Computed values

Q: What does PET-OMAD-S (machine-learned potential) give for RhSn$_{4}$ in #68?
A: The enthalpy of formation is -0.3 eV per atom.

Task: estimate the r2SCAN result for a 2D slab of ClCoF in #11 (1L) (remark: doubtful: it includes the strain energy of another functional's geometry).
Answer: enthalpy of formation -1.6 eV per atom